Calculated properties

Task: estimate the DFT (r2SCAN) result for YP₃O₉ in P6̄c2, hexagonal.
Answer: net magnetic moment μ 0.0 Bohr magnetons per atom